formula	symmetry	case	functional	remark	result
bare Al(111)	-	C atom (bonded to O and 2 C) of intact adsorbed hexafluoroacetylacetone (enol), coverage 0.91 per nm²	RPBE ΔSCF on r²SCAN+rVV10 geometries	its lab check passed, but had no case like this	core-level C 1s binding energy (from the Fermi level, calibrated to one measured line) 285.93 eV
copper (Cu)	#225	ordered Hf-for-Cu substitution (1 per 16 Cu sites), neutral Cu15Hf cell with Im-3m symmetry, [110] tension, lateral contraction and shears free to relax	DFT (r2SCAN)	-	transverse strain (perpendicular to the load and to [001], at 1% tensile strain) 0.2 %; transverse strain (perpendicular to the load and to [001], at 2.5% tensile strain) 0.5 %; transverse strain (perpendicular to the load and to [001], at 3.8% tensile strain) 0.9 %; transverse strain (perpendicular to the load and to [001], at 4.4% tensile strain) 1.0 %; transverse strain (perpendicular to the load and to [001], at 5% tensile strain) 1.2 %; transverse strain (perpendicular to the load and to [001], at 5.5% tensile strain) 1.4 %